Simulation summary

We ran RPBE//r2SCAN+rVV10 on the reaction C8H10N* + H2 → PhNMe2 + H* at a full inhibitor layer of N,N-dimethylaniline (bound by PhNMe2 → C8H10N* + ½ H2; 2.0 per nm²) on clean W(110) surface (1.48 nm² of surface per supercell) (remark: r2SCAN+rVV10 missed its lab check on layers' densities and losses) and found that its activation energy Ea referenced to the adsorbed state is 0.71 eV, its ΔETS (vs. separated reactants) is 0.77 eV and its largest local barrier along the path, from an on-path minimum is 1.75 eV.
We ran optB88-vdW//r2SCAN+rVV10 on the reaction C4H12NSi* → CH3* + C3H9NSi* at a full inhibitor layer of bis(dimethylamino)dimethylsilane (bound by SiMe2(NMe2)2 → SiC4H12N* + C2H6N*; 1.3 per nm²) on distorted bare cubic TaN(100) surface (1.54 nm² of surface per supercell) (remark: r2SCAN+rVV10 missed its lab check on layers' densities and losses; a structure isn't fully relaxed; its electronic state is in doubt; the ideal slab's distortion is peculiar to this cell) and found that its activation energy is 1.55 eV.
When the reaction [C8H17O3P]H* + MoCl5 → [C8H17O3P]MoCl4* + HCl at a full inhibitor layer of octylphosphonic acid (bound by OctPO3H2 → PC8H18O3* + ½ H2; 5.9 per nm²), less one molecule per cell, on clean Mo(110) surface (1.54 nm² of surface per supercell) is calculated with optB88-vdW//r2SCAN+rVV10 (remark: not checked against measurements; a higher saddle may lie on the way; from a constrained structure, not a true saddle; the adsorbed precursor is ionized, so this holds only at about one per cell; the reference layer relaxed to a lower form), the activation energy Ea referenced to the adsorbed state is 1.71 eV.
When the reaction Ru(acac)(CO)2* + H2 → RuH(CO)2* + Hacac on amorphous MoO3 with 4.1 OH per nm² (a model of molybdenum's native oxide), carrying the product of O-H* + Ru(acac)2(CO)2 → O-Ru(acac)(CO)2* + Hacac (1.46 nm² of surface per supercell) is calculated with optB88-vdW//r2SCAN+rVV10 (remark: not checked against measurements; a lower path may exist; one patch of a glass that a learned potential made; the precursor's own reaction is doubtful), the activation energy Ea referenced to the adsorbed state is 1.88 eV and the ΔETS (vs. separated reactants) is 1.82 eV.
We ran r2SCAN+rVV10 on the reaction MoCl5 → MoCl5* (between the inhibitors) at a full inhibitor layer of butanethiol (bound by BuSH → C4H9S* + ½ H2; 5.6 per nm²), less one molecule per cell, on clean Cu(110) surface (1.08 nm² of surface per supercell) (remark: not checked against measurements; the adsorbed precursor is ionized, so this holds only at about one per cell; the inhibitors move aside, over an unknown barrier; the top may be a constrained point on the way into the layer) and found that its activation energy Ea referenced to the adsorbed state is 0.30 eV.
When the reaction O-H* + Ir(MeCp)(chd) → O-Ir(MeCp)(chd·H)* (Ir(MeCp)(chd) = (1,3-cyclohexadiene)(methylcyclopentadienyl)iridium) on methylated amorphous SiO2 (a model of SiOCH), with 2.8 Si-CH3 and 1.4 OH per nm² (1.45 nm² cell) is calculated with optB88-vdW//r2SCAN+rVV10 (remark: r2SCAN+rVV10 missed its lab check on barriers; one patch of a glass that a learned potential made; the slab may have a lower form), the activation energy Ea referenced to the adsorbed state is 1.26 eV and the ΔETS (vs. separated reactants) is 0.28 eV.
We ran RPBE//r2SCAN+rVV10 on the reaction RuO4 → RuO3* + O* on bare TiC(100) surface (1.21 nm² of surface per supercell) (remark: r2SCAN+rVV10 missed its lab check on barriers; a structure isn't fully relaxed; its electronic state is in doubt) and found that its activation energy Ea referenced to the adsorbed state is 1.10 eV and its ΔETS (vs. separated reactants) is -0.99 eV.
We ran r2SCAN+rVV10 on the reaction MoCl5 → MoCl4* + Cl* at a full inhibitor layer of butanethiol (bound by BuSH → C4H9S* + H*; 3.6 per nm²) on bare CoSi2(111), ending in a Si-Co-Si trilayer (1.10 nm² cell) (remark: not checked against measurements; from a constrained structure, not a true saddle; the adsorbed precursor is ionized, so this holds only at about one per cell) and found that its activation energy Ea referenced to the adsorbed state is 0.29 eV.
When the reaction Si2H6 → SiH3* + SiH3* on Ge(100)-(2×1), with one H on each dimer atom (1.28 nm² cell) is calculated with rev-vdW-DF2//r2SCAN+rVV10 (remark: r2SCAN+rVV10 missed its lab check on barriers; a lower path may exist), the activation energy Ea referenced to the adsorbed state is 2.29 eV and the ΔETS (vs. separated reactants) is 1.95 eV.
We ran rev-vdW-DF2//r2SCAN+rVV10 on the reaction N-H* + Ni(dmap)2 → N-Ni(dmap)* + Hdmap (Ni(dmap)2 = bis(1-dimethylamino-2-propoxo)nickel) on amorphous Si3N4 with 4.3 NH2 and 4.3 NH per nm² (2.33 nm² cell) (remark: r2SCAN+rVV10 missed its lab check on barriers; a lower, reacted state exists; a structure isn't fully relaxed; its edge-sharing tetrahedra may be unusually reactive; its electronic state is in doubt; one patch of a glass that a learned potential made; the slab has a lower form) and found that its activation energy Ea referenced to the adsorbed state is 1.18 eV.
When the reaction Mo(PhEt)2 → C16H19Mo* + H* (by C-H scission; Mo(PhEt)2 = bis(ethylbenzene)molybdenum) on bare Co(0001) (1.47 nm² cell) is calculated with optB88-vdW//r2SCAN+rVV10 (remark: r2SCAN+rVV10 missed its lab check on barriers; a higher saddle may lie on the way; a lower path may exist; the adsorbed molecule has a nearly broken bond), the activation energy Ea referenced to the adsorbed state is 0.62 eV.
We ran rev-vdW-DF2//r2SCAN+rVV10 on the reaction Ru(EtCp)2 → C14H17Ru* + H* (by C-H scission; Ru(EtCp)2 = bis(ethylcyclopentadienyl)ruthenium) on clean Ta(110) surface (1.23 nm² of surface per supercell) (remark: r2SCAN+rVV10 missed its lab check on barriers; the adsorbed molecule has a nearly broken bond) and found that its activation energy Ea referenced to the adsorbed state is 0.98 eV.
We ran optB88-vdW//r2SCAN+rVV10 on the reaction Si-H* + MoCl5 → Si-MoCl4* + HCl on (0001)-oriented 4H-SiC whose topmost Si atoms each carry one chemisorbed H (0.98 nm² of surface per supercell) (remark: r2SCAN+rVV10 missed its lab check on barriers; from a constrained structure, not a true saddle; on the hexagonally stacked one of this polytype's two terraces) and found that its activation energy Ea referenced to the adsorbed state is 2.07 eV and its ΔETS (vs. separated reactants) is 1.58 eV.
When the reaction Ru(EtCp)2 → Ru(EtCp)* + EtCp* (Ru(EtCp)2 = bis(ethylcyclopentadienyl)ruthenium) at a full inhibitor layer of (dimethylamino)trimethylsilane (bound by SiMe3(NMe2) → SiC5H14N* + ½ H2; 2.0 per nm²), less one molecule per cell, on bare Rh(111) (0.99 nm² cell) is calculated with optB88-vdW//r2SCAN+rVV10 (remark: not checked against measurements; crowded by its periodic images; from a constrained structure, not a true saddle; its electronic state is in doubt; r2SCAN+rVV10's magnetism here may be an artefact), the activation energy Ea referenced to the adsorbed state is 1.31 eV.
We ran RPBE//r2SCAN+rVV10 on the reaction Hf(NMe2)4 → HfC8H24N4(H)* (in which its N bonds to the surface's H, with what it took from the surface in brackets; Hf(NMe2)4 = tetrakis(dimethylamido)hafnium) on H-covered Ru(0001) (1 ML, fcc sites) (1.01 nm² of surface per supercell) (remark: r2SCAN+rVV10 missed its lab check on barriers) and found that its activation energy Ea referenced to the adsorbed state is 0.09 eV and its ΔETS (vs. separated reactants) is 1.39 eV.
When the reaction HfCl4 → HfCl3* + Cl* at a full inhibitor layer of pyridine (bound by pyridine → C5H4N* + H*; 3.8 per nm²), less one molecule per cell, on clean (001) surface of C54-type TiSi2 (1.57 nm² of surface per supercell) is calculated with optB88-vdW//r2SCAN+rVV10 (remark: not checked against measurements; a higher saddle may lie on the way; the slab has a lower form), the activation energy Ea referenced to the adsorbed state is 1.60 eV.
When the reaction Si2H6 → SiH3* + SiH3* on a-HfO2 with a surface OH coverage of 6.7 per nm² (1.19 nm² of surface per supercell) is calculated with HSE06-D3(BJ)//r2SCAN+rVV10 (remark: r2SCAN+rVV10 missed its lab check on barriers; one patch of a glass that a learned potential made; other bonds change too), the activation energy Ea referenced to the adsorbed state is 0.71 eV and the ΔETS (vs. separated reactants) is -0.08 eV.
We ran r2SCAN+rVV10 on the reaction Mo(CO)3(cht·H)* + H2 → Mo(CO)2(cht·H)(H2)* + CO on amorphous TiO2 with an OH density of 4.1 nm⁻² and an adsorbed O-Mo(CO)3(cht·H)* left by O-H* + Mo(cht)(CO)3 (1.46 nm² of surface per supercell) (remark: not checked against measurements; a lower path may exist; one patch of a glass that a learned potential made; the ligand could probably leave far faster unaided) and found that its activation energy Ea referenced to the adsorbed state is 0.98 eV and its ΔETS (vs. separated reactants) is 0.84 eV.
We ran optB88-vdW//r2SCAN+rVV10 on the reaction C4H10O3P* + H2O → BuPO3H2 + OH* at a full inhibitor layer of butylphosphonic acid (bound by BuPO3H2 + OH* → PC4H10O3* + H2O; 5.4 per nm²) on amorphous Al2O3 with 7.2 OH per nm² (1.11 nm² cell) (remark: r2SCAN+rVV10 missed its lab check on layers' densities and losses; one patch of a glass that a learned potential made; the reference surface relaxed to a lower form; the slab has a lower form) and found that its activation energy Ea referenced to the adsorbed state is 0.91 eV and its ΔETS (vs. separated reactants) is 0.54 eV.
We ran optB88-vdW//r2SCAN+rVV10 on the reaction C2H3O2* + H2 → AcOH + H* at a full inhibitor layer of acetic acid (bound by AcOH → C2H3O2* + ½ H2; 7.2 per nm²) on clean Pt(111) surface (1.67 nm² of surface per supercell) (remark: r2SCAN+rVV10 missed its lab check on layers' densities and losses; a bond of the adsorbed molecule is much longer than in the gas) and found that its activation energy Ea referenced to the adsorbed state is 0.18 eV.
We ran optB88-vdW//r2SCAN+rVV10 on the reaction MoO2(acac)* + H2 → MoHO(OH)(acac)* on a-Ta2O5 (4.7 OH/nm²) bearing O-MoO2(acac)* formed by O-H* + MoO2(acac)2 → O-MoO2(acac)* + Hacac (1.27 nm² of surface per supercell) (remark: not checked against measurements; one patch of a glass that a learned potential made; the precursor's own reaction is doubtful; the reference surface relaxed to a lower form; the slab has a lower form) and found that its activation energy Ea referenced to the adsorbed state is 1.69 eV, its ΔETS (vs. separated reactants) is 1.55 eV and its reaction energy before product desorption, relative to the separated reactants is 0.78 eV.
When the reaction Hf(NMe2)4 → Hf(NMe2)3* + NMe2* (Hf(NMe2)4 = tetrakis(dimethylamido)hafnium) on bare β-Mo2N(001) (1.44 nm² of surface per supercell) is calculated with rev-vdW-DF2//r2SCAN+rVV10 (remark: r2SCAN+rVV10 missed its lab check on barriers; its electronic state is in doubt; r2SCAN+rVV10's magnetism here may be an artefact; the saddle may be that of another motion; the slab has a lower form), the activation energy Ea referenced to the adsorbed state is 0.69 eV and the ΔETS (vs. separated reactants) is -2.82 eV.
When the reaction Cl* + Si3H8 → H* + SiH(SiH3)2Cl on 2×1-reconstructed Si(100) with both atoms of each dimer terminated by one Cl apiece (1.18 nm² of surface per supercell) is calculated with optB88-vdW//r2SCAN+rVV10 (remark: r2SCAN+rVV10 missed its lab check on barriers), the activation energy Ea referenced to the adsorbed state is 1.57 eV and the ΔETS (vs. separated reactants) is 1.11 eV.
We ran optB88-vdW//r2SCAN+rVV10 on the reaction Rh(acac)3 → Rh(acac)2* + acac* (Rh(acac)3 = tris(acetylacetonato)rhodium) on bare TiN(100) surface (1.78 nm² of surface per supercell) (remark: r2SCAN+rVV10 missed its lab check on barriers; a higher saddle may lie on the way; crowded by its periodic images; the adsorbed molecule has a nearly broken bond) and found that its activation energy Ea referenced to the adsorbed state is 0.72 eV.